Fe1 Lu1 O6 Po1 (#163) | HSE06 | theoretical E_gap: 2.71 eV
Bi1 Sr3 Zn3 (#176) | r2SCAN | L* value: 77 | a*: 2 | b* value: 3 | CIELAB chroma C*: 4
Ge1 Ti1 Y1 (#139) | r2SCAN | (ρλ)_max (worst transport axis): 60.0 ×10⁻¹⁶ Ω m² | current spin polarisation P: 56 %
Rb3Co2Cl8 (R-3m) | r2SCAN+U+rVV10 | volume: 29.0 Å3/atom
C1 La1 Mo1 Si2 W1 (#47) | r2SCAN | incompressibility: 180 GPa
Ni1 Pt1 Ru1 Ta1 (#47) | r2SCAN | plasma frequency: 3.95 eV | rms Fermi velocity ⟨v_F²⟩^(1/2): 4.78 ×10⁵ m/s | ρ_0λ product: 17.0 ×10⁻¹⁶ Ω m² | minimum unscreened plasma frequency: 3.21 eV | ħω_p (max): 4.93 eV | resistivity–mean free path product along the best axis: 11.6 ×10⁻¹⁶ Ω m²
Bi2 K3 Te6 Y1 (#12) | r2SCAN+rVV10 | avg. Bader charge (K): 0.79 e | avg. Bader charge (Y): 1.88 e | avg. Bader charge (Bi): 0.91 e | avg. Bader charge (Te): -1.01 e
Ge1 I6 Tl1 V1 (#149) | r2SCAN+U+rVV10 | volume: 38.2 Å3/atom